When a surface Ru atom (bonded to 3 H and 9 Ru, and to P of the adsorbate; 0.4 Å above the adsorbate-free surface's top heavy atom) beside intact adsorbed PCl3 on ruthenium (0001) bearing a complete H adlayer in the fcc positions (coverage 0.99 per nm²) is calculated with r²SCAN+rVV10, the smallest bonded Ru–H distance is 1.81 Å, the d_max(Ru–H) is 1.82 Å, the length of the shortest ruthenium–ruthenium bond is 2.76 Å, the max. Ru-Ru bond distance is 2.99 Å and the length of the Ru-P bond to the adsorbed species is 2.22 Å.